{"compound": "CsAuI4", "space_group": "#15", "method": "r2SCAN+rVV10", "first-neighbor distance r(Au–I) [Å]": 2.64, "first-neighbor distance r(Cs–I) [Å]": 3.87}